Compound, Space group, System, Theory, Result
Sc2Zn4AlGa3, C222, -, PET-OMat-S (machine-learned potential), G_Hill 31.67 GPa; polycrystalline Young's modulus (Hill) 83.65 GPa; ν (Hill average) 0.321; v_L (polycrystal) 4.639 km/s; aggregate shear-wave velocity V_S 2.383 km/s; elastic Debye temperature θ_D 306.1 K
chalcopyrite BeGeN₂, -, -, mBJ+SOC, hole effective mass m_h* harmonically averaged over directions 0.637 mₑ
rhombohedral Na₅H₄F, No. 166, -, PBEsol, static dielectric constant ε_0 8.5
rhombohedral Cd₃ZnSeTe₃, No. 160, "(101̄0) biaxial strain, ε = -0.75%", HSE06, computed direct band gap 1.271 eV; E(ε) − E(0) 0.813 meV per atom; mean in-plane stress σ_∥ (positive = tensile) -0.542 GPa
cubic MoP₂, No. 227, -, r²SCAN, DOS within ~0.2 eV of E_F 0.661 states/eV per atom
cubic FeTaF₆, No. 225, +2% [001] uniaxial strain, r2SCAN+rVV10, DOS within ~0.2 eV of E_F 0.626 states/eV per atom; spin polarization ratio near the Fermi energy -100 %; largest local spin magnetic moment μ_spin 3.416 Bohr magnetons; E(ε) − E(0) -2.000 meV per atom; uniaxial stress σ (positive in tension) 1.988 GPa
hexagonal Zr₃PtCu₂Al₃, No. 189, -, MS2, DOS within ~0.2 eV of E_F 0.487 states/eV per atom
rhombohedral SrCaNBr, No. 166, -, r²SCAN, mean atomic volume 22.4 Å^3/atom
rhombohedral Pb₃SnO₆, No. 148, under 3 GPa, PBEsol0, lowest Γ-point phonon frequency excluding acoustic modes (imaginary reported as negative) 61.17 cm-1
tetragonal HfRuIrSi₂, No. 119, -, HISS, mean atomic volume 15.1 Å^3/atom
hexagonal RbYS₂, No. 194, -, SOGGA, lowest Γ-point phonon frequency excluding acoustic modes (imaginary reported as negative) 48.01 cm-1
tetragonal Be₂Hg₂ZnS₅, No. 119, "-3.6% [110] uniaxial strain, lateral dimensions fixed", r²SCAN, ⟨d_NN⟩ 2.256 Å; minimum first-shell coordination distance d_min of Hg 2.515 Å; longest Hg–X distance (X = first-shell neighbor) 2.516 Å
tetragonal Ag₂HgSnS₄, No. 121, +0.5% [001] uniaxial strain, MACE-MPA-0 (machine-learned potential), mean atomic volume 25.5 Å^3/atom
tetragonal Rb₂PdH₂, No. 139, -, PET-OMat-S (machine-learned potential), lowest Γ-point phonon frequency excluding acoustic modes (imaginary reported as negative) 45.12 cm-1
tetragonal Cu₂GaZn₃, No. 115, -, r²SCAN, mean atomic volume 15.4 Å^3/atom
wolframite-type ScNbO₄, No. 13, -, PBEsol, compression modulus 174 GPa
monoclinic InTaSe₄, No. 13, -, r2SCAN+D3(BJ)-ATM, computed energy band gap 0.00 eV
rhombohedral Li₂AgBiBr₆, No. 146, "(0001) biaxial strain, ε = +3%", r²SCAN, lattice parameter along the a axis 7.246 Å; lattice parameter c 18.77 Å; theoretical density 4.728 g cm⁻³; ⟨d_NN⟩ 2.770 Å; minimum first-shell coordination distance d_min of Li 2.687 Å; longest Li–X distance (X = first-shell neighbor) 3.011 Å
L12 VRh₃, -, -, vdW-DF3-opt2, DOS within ~0.2 eV of E_F 0.602 states/eV per atom; ⟨v_F⟩ 4.821 10⁵ m/s
monoclinic SnSi₇, No. 8, "(001) biaxial strain, ε = +1.6%", HSE06, computed direct band gap 1.061 eV; E(ε) − E(0) 6.170 meV per atom; mean in-plane stress σ_∥ (positive = tensile) 2.798 GPa
cubic CoPdAs, No. 216, -, SOGGA, stiffness matrix element C44 48.53 GPa; ν (Hill average) 0.445
tetragonal TiIrRhGa, No. 119, -, LDA, DOS within ~0.2 eV of E_F 0.272 states/eV per atom; ⟨v_F⟩ 6.552 10⁵ m/s
tetragonal MgSc₃Cu₂, No. 123, -, PBEsol, mean atomic volume 18.7 Å^3/atom
orthorhombic ScHf₄Ti, No. 38, "(100) biaxial strain, ε = +1.2%", r²SCAN, DOS within ~0.2 eV of E_F 0.695 states/eV per atom; E(ε) − E(0) 3.697 meV per atom; mean in-plane stress σ_∥ (positive = tensile) 2.288 GPa